r2SCAN with spin–orbit coupling run on SrRbAsS₄ [P2₁/m] finished: spin-splitting energy ΔE (VB) = 0.00 meV, valence-band spin-splitting coefficient α = 0.00 eV Å, conduction-band spin splitting Δc = 0.00 meV, k-linear conduction-band spin-splitting coefficient = 0.00 eV Å
r2SCAN with spin–orbit coupling run on UK₂O₂F₄ [C2/m] finished: spin-splitting energy ΔE (VB) = 0.00 meV, valence-band spin-splitting coefficient α = 0.00 eV Å, conduction-band spin splitting Δc = 0.00 meV, k-linear conduction-band spin-splitting coefficient = 0.00 eV Å